Computed values

Compound, Method, Remark, Segregation energy from the same defect in bulk TaN (negative if bound) [eV]
diffusion of the pair of substitutional O and a vacancy on N sites along the (0001) twin boundary in WC-type TaN, r²SCAN, not checked against measurements, -1.77